Calculated properties

compound  system  method  remark  result
fluorinated (-111) facet of m-HfO2 carrying 18.3 F per square nanometre  ligand transfer F* + SiHCl(CH3)2 → Cl* + SiHF(CH3)2, which hands Cl to a top Hf atom (originally bonded to 5 F and 3 O), 1.31 nm² cell  HSE06-D3(BJ)//r2SCAN+rVV10  r2SCAN+rVV10 missed its lab check on barriers; a lower path may exist; includes a rearrangement after desorption; the starting site has a lower form; the surface is metastable, as it has a lower form  highest overall barrier between any state and a later state, with the desorption step counted 1.75 eV
H migration at Ir(111) (toward the bulk)  1.7 H atoms/nm², from its most stable site on the surface to that up to 2.15 Å deep  RPBE on rescaled rev-vdW-DF2 geometries  -  zero-point-exclusive overall barrier height 1.63 eV
alpha-cristobalite SiO2 (101) surface, single silanol coverage 4.9 /nm²  reaction O-SiMe3* + OH → O-SiMe2(CH2)* + H2O (hydrogen abstraction by a radical; following O-H* + SiMe3(NMe2) → O-SiMe3* + HNMe2; the grafted Si is bonded to one O of the surface), 1.63 nm² cell  rev-vdW-DF2//r2SCAN+rVV10  not checked against measurements; no saddle was found  energetic span δE, max(Ej − Ei) with state j after state i, desorption included 0.11 eV
Si(100)-(2×1):H, one H per surface dimer atom  reaction Si-H* + Hf(NEtMe)4 → Si-NEtMe* + HfH(NEtMe)3 (ligand's swap with surface hydrogen), 1.18 nm² cell  RPBE//r2SCAN+rVV10  not checked against measurements  energetic span δE, max(Ej − Ei) with state j after state i, desorption included 2.15 eV
N migration at W(110) (toward the bulk)  the most weakly bound atom of an adsorbed layer of 5.3 N atoms/nm² (3 per cell), with the others left on the surface, from its most stable site on the surface to that up to 2.15 Å deep  rev-vdW-DF2  not checked against measurements  zero-point-exclusive overall barrier height 2.67 eV; ZPE(TS) − ZPE(IS) 0 eV; kinetic prefactor (300 °C) 2.1e+12 s⁻¹
B out-diffusion at the Mo(110) surface  1.8 B atoms/nm², from its most stable site up to 2.15 Å deep to that on the surface  BEEF-vdW on rescaled rev-vdW-DF2 geometries  not checked against measurements  zero-point-exclusive overall barrier height 0.48 eV
inward diffusion of H at the Al/Sc-terminated Al3Sc(111) surface  the most weakly bound atom of an adsorbed layer of 10.3 H atoms/nm² (9 per cell), with the others left on the surface, from its most stable site on the surface to that up to 2.15 Å deep  BEEF-vdW on rescaled rev-vdW-DF2 geometries  not checked against measurements; the saddle leads to a state with another adatom moved  zero-point-exclusive overall barrier height 0.62 eV